Calculated properties

We ran r2SCAN+U on CoCdTl₂F₆ (P4/mmm, no. 123) and found that its formation energy is -2.24 eV/atom.
We ran DFT (r2SCAN) on GaGd₃Br₃ (Pm-3m, no. 221) and found that its formation energy is -1.45 eV/atom.
We ran DFT (r2SCAN) on Ni₄LaSi (Cmmm, no. 65) and found that its formation energy is -0.50 eV/atom.
We ran DFT-PBE on VCuO₃ (R32, no. 155) and found that its formation energy is -1.73 eV/atom.
When Ga₄AuCuLa₂ (Amm2, no. 38) is calculated with r2SCAN+rVV10, the formation energy is -0.70 eV/atom.
We ran HSEsol on KHfO2F (P4/mmm) and found that its formation energy is -3.21 eV/atom.
We ran DFT (r2SCAN) on Zn₂Fe₆CN (Amm2, no. 38) and found that its formation energy is 0.01 eV/atom.
When CoBa₂TeO₆ (I4/mmm, no. 139) is calculated with DFT (r2SCAN), the formation energy is -2.10 eV/atom.